Simulation summary

crystal; space group; case; method; remark; result
CuCo2Te4; I4_1/amd; Br_Te defect, 1-in-16 replacement; HSE06; -; density of states within about 0.4 eV of the Fermi level 0.212 states/eV per atom
(110)-oriented HfZrAg surface; I4mm; 11.3 Å thick; HISS; -; density of states within about 0.2 eV of the Fermi level 0.844 states/eV per atom
Ba4Mg3; I4/mmm; La_Ba defect (4-fold site), 1-in-20 replacement; r2SCAN; -; substitution energy 0.35 eV
PtSbAs; P21/c; (010) surface, 9.4 Å film; r2SCAN; -; density of states within about 0.2 eV of the Fermi level 0.424 states/eV per atom
Sn2Ge3S2Se3; Cm; neutral Se vacancy (site 2 of 3), 30-atom cell, from the pure elements; HSE06; doubtful: it includes the strain energy of another functional's geometry; formation energy 2.19 eV
Mg2NiS4; Cmmm; -; GW (G0W0@HSE06); -; calculated band gap 1.72 eV
MgScSe2; P-3m1; N_Se defect (next to 3 Mg and 3 Sc), 1-in-18 replacement; r2SCAN; -; density of states within about 0.4 eV of the Fermi level 0.313 states/eV per atom
Ta2WAl; P4/mmm; Ta_Al (q = 0) defect, 32-atom supercell; LDA; -; density of states within about 0.4 eV of the Fermi level 0.627 states/eV per atom
CuTiGe; Pnma; -; r2SCAN; -; formation energy -0.47 eV per atom
MgCd5S6; R3; Sb_S defect (site 4 of 4), doped with 4.17% antimony; HSE06; doubtful: the run may have ended in a false, metastable or unconverged electronic or spin state; "calculated widest gap near the Fermi level 1.316 eV; calculated gap between filled and empty levels 0.000 eV"
BaHfAs2O8; C2/m; -; mBEEF; doubtful; hole mass (harmonic mean over directions) 4.074 m_e
PdCu4; C2/m; neutral Pd vacancy, 30-atom cell, Pd-rich; r2SCAN; -; formation energy 1.55 eV